DFT results

Within ωB97X-D3(BJ), the gas-phase silylation Co(tmeda)Cl2 + Si2H6 → Co(tmeda)(SiH3)Cl + SiH3Cl (tmeda: tetramethylethylenediamine) is found to have an activation entropy at 298 K and 1 bar (from separated reactants, quartet path) of -190.1 J/(mol K) and a zero-point contribution to the activation enthalpy (from separated reactants, quartet path) of 7.8 kJ/mol.
Within r²SCAN, Bi replacing As (Bi_As) in zinc-blende AlAs in F-43m is found to have a bismuth Bader net charge at a total defect charge of 0 of -1.83 e.
the protonolysis reaction TaI5(g) + CH3OH(g) → Ta(CH3O)I4(g) + HI(g) was studied in ωB97M-V//ωB97X-D3(BJ) (remark: this method missed its lab check on activation energies), where its ΔH‡(298 K) relative to separated reactants on the singlet surface equals -9.1 kJ mol⁻¹.
the tetragonal (P42/nmc) phase of HfO2 doped with Sc on 6.25% of cation sites, with 1.56% of the O sites vacant for charge compensation (clamped to the polar phase's (001) plane at -1% biaxial strain, in its own lowest orientation, one quasi-random Hf30Sc2O63 cell) was studied in r2SCAN+rVV10, where its Sc effective coordination number equals 6.4, its mean bond distance of Sc to its bonded neighbours equals 2.159 Å, its Hf effective coordination number equals 6.7, its mean bond distance of Hf to its bonded neighbours equals 2.134 Å, its O effective coordination number equals 3.4 and its mean bond distance of O to its bonded neighbours equals 2.135 Å.
Within harmonic transition-state theory on r2SCAN+rVV10//rev-vdW-DF2, the decomposition of surface-bound BCl3 to surface-bound BCl2 and chlorine adatom on Ir(111) (remark: the same calculation in rev-vdW-DF2 missed its lab check on barriers) is found to have a 200 °C forward rate constant, log10(k/s⁻¹) of 12.1, a 300 °C forward rate constant, log10(k/s⁻¹) of 12.2, a 400 °C forward rate constant, log10(k/s⁻¹) of 12.4, a log10 of the reverse rate constant in s⁻¹ at 300 °C, per site at unit coverages of 6.3 and a log10 of the reaction probability per gas-surface collision at 300 °C of 0.0.
Mo(NtBu)2(NMe2)2 adsorbed on Ru(0001), with a full layer of H in fcc hollows (coverage 0.63 per nm², intact) was studied in r2SCAN+rVV10 (remark: at best metastable, as a reacted form is lower in r2SCAN+rVV10), where its smallest interatomic distance between non-bonded adsorbate H and surface Ru atoms equals 2.96 Å and its largest change in molybdenum-nitrogen bond length on adsorption equals 0.031 Å.
Within PBEsol on r2SCAN geometries, the twin lamella three spacings thick on (111) in Ge in Fd-3m (both faces together) (remark: not checked against measurements) is found to have a planar fault energy of 63.3 mJ/m².
The etch step (*O)2SiF2 + HCl(g) + H2O(g) → (*O)SiClF2 + *OH + H2O(g) (HCl breaking the Si-O back bond, with H2O as the proton's relay) on (0001) face of alpha-quartz SiO2 bearing 9.7 geminal silanols per square nanometer (1.44 nm² cell) was studied in RPBE//r2SCAN+rVV10 (remark: r2SCAN+rVV10 missed its lab check on barriers; a higher saddle may lie on the way; a lower adsorbed state, with the proton already passed, may exist; the saddle covers only a later part of the step), where its activation energy Ea with respect to the adsorbed reactant state equals 2.22 eV.
Within HSE06, the O-F pair (O_i–F_i) in 4H-SiC in P6_3mc (4H polytype, charge 0, spin 1/2, about Cs symmetry) (remark: this charge is never the stable one) is found to have a total spin population on the C atoms of 0.80 electrons, a total spin population on the F atoms of 0.04 electrons, a total spin population on the O atoms of 0.06 electrons and a total spin population on the Si atoms of 0.10 electrons.
Within scalar-relativistic r2SCAN, the Os–Pt pair (neutral atoms, isolated) (lowest electronic state found, the interaction energy over the bare nuclei's repulsion) (remark: not checked against measurements; lacks spin-orbit coupling, which matters here) is found to have a V(r)/[Z₁Z₂e²/(4πε₀r)] at a separation of 1.1 Å of 0.00243, a V(r)/[Z₁Z₂e²/(4πε₀r)] at a separation of 1.2 Å of 0.00161, a V(r)/[Z₁Z₂e²/(4πε₀r)] at a separation of 1.3 Å of 0.00105, a V(r)/[Z₁Z₂e²/(4πε₀r)] at a separation of 1.4 Å of 0.000672, a V(r)/[Z₁Z₂e²/(4πε₀r)] at a separation of 1.5 Å of 0.000415 and a V(r)/[Z₁Z₂e²/(4πε₀r)] at a separation of 1.6 Å of 0.000242.
TaPd2 in Immm was studied in r2SCAN+SOC (remark: not checked against measurements), where its ρλ along the a axis at constant λ equals 7.29 ×10⁻¹⁶ Ω m², its (ρ₀λ)_b, constant mean free path equals 8.13 ×10⁻¹⁶ Ω m², its ρ₀λ product along c (constant mean free path approximation) equals 20.5 ×10⁻¹⁶ Ω m² and its (ρ₀λ)_avg, average over transport directions, constant mean free path equals 9.72 ×10⁻¹⁶ Ω m².
Within scalar-relativistic MP2, the Ba–Hg pair (neutral atoms, isolated) (lowest electronic state found, relative to the separate atoms) (remark: not checked against measurements) is found to have an interaction energy at a separation of 0.45 Å of 6542.5 eV, an interaction energy at a separation of 0.5 Å of 4751.6 eV, an interaction energy at a separation of 0.6 Å of 2651.2 eV, an interaction energy at a separation of 0.7 Å of 1536.7 eV, an interaction energy at a separation of 0.9 Å of 588.7 eV and an interaction energy at a separation of 1 Å of 371.9 eV.